{"compound": "In2TeS2", "space_group": "Cm", "method": "r2SCAN+rVV10", "mean atomic volume [A^3/atom]": 25.3}